We ran r²SCAN on monoclinic Y3Zn7Ga4 (C2/m) and found that its Zn–Ga nearest-neighbor distance is 2.50 Å and its Y–Ga nearest-neighbor distance is 3.04 Å. When LaCm4N5 (I4) is calculated with r²SCAN, the Cm 5f orbital occupancy per atom is 7.1, the band center ε_5f − EF of occupied Cm states is -2.65 eV, the nitrogen 2p occupation number per atom is 4.0 and the barycentre of the filled part of the N 2p band referenced to the Fermi energy is -2.56 eV. When tetragonal SrPdPtGa2 (P4/nmm) is calculated with r²SCAN, the ΔHf is -0.81 eV/atom. When trigonal RaNiIO6 (P312) is calculated with r²SCAN, the bulk modulus K is 94 GPa.